Computed values

crystal	case	method	remark	stable charge state at the Si VBM [e]	stable charge state at the Si CBM [e]
N-vacancy center plus extra O in the near-interface region of the Si₂N₂O/Si(001) structure	0.2 angstroms inside the silicon from interface 1	HISS	one site in one model; shallow levels aren't counted	1	0.00
interstitial chlorine near the interface between Si₄O₅N₂ and Si(001)	0.1 Å on the Si side of interface 2, coordinated by 1 Si at charge +1 and by 1 Si at charge -1	DFT (r2SCAN)	one site in one model; shallow levels aren't counted; includes a wider rearrangement of the stack; the defect moves or rebonds away from this site	1	-1